{"compound": "α-cristobalite SiO2(101) with a surface Cl concentration of 4.9 × 10¹⁴ atoms/cm²", "system": "etch step (*O)SiCl3 + HCl(g) + H2O(g) → *OH + H2O(g) + SiCl4(g) (HCl breaking the last Si-O back bond, with H2O as the proton's relay; once the site has reacted with 2 HCl), 1.63 nm² cell", "method": "RPBE//r2SCAN+rVV10", "remark": "r2SCAN+rVV10 missed its lab check on barriers", "activation energy E_a with respect to the adsorbed reactant state [eV]": 2.08, "transition-state energy relative to the separated reactants [eV]": 2.26, "reverse activation energy relative to the adsorbed products [eV]": 2.77, "overall energy barrier (largest increase from any state to a subsequent one, including desorption) [eV]": 2.26}
{"compound": "monoclinic HfO2", "system": "Si_Hf-W_Hf, charge -2, spin 1, about C1 symmetry, nucleus: Si with 3 O at 1.67 to 1.70 Å, part of the defect, 3.66 Å from the atom with the most spin", "method": "r2SCAN on HSE06 geometries", "remark": "may be spin-contaminated; the isotropic part lacks core polarization", "²⁹Si a_iso [MHz]": 803, "²⁹Si anisotropic hyperfine parameter b (with A∥ = a + 2b) [MHz]": 29.8}